DFT results

r2SCAN ΔSCF on r2SCAN+rVV10 geometries gives a surface Cu atom (bonded to 9 Cu, and to C of the adsorbate; 0.1 Å above the adsorbate-free surface's top heavy atom; one of 3 alike) beside the adsorbed product of the step Me* → CH2* + H* (earlier: Me is adsorbed alone) on pristine Cu(111) (adsorbate coverage of 1.14 per nm²) (remark: the product may have lower forms) a Cu 2p3/2 core-level binding energy relative to E$_F$ (calibrated against one experimental peak) of 932.72 eV, a Cu 2p3/2 binding energy shift relative to the substrate peak of -0.09 eV, a Cu 2p3/2 initial-state shift vs. the substrate line of 0.06 eV and a relaxation contribution to the Cu 2p3/2 chemical shift with respect to the substrate peak of -0.15 eV.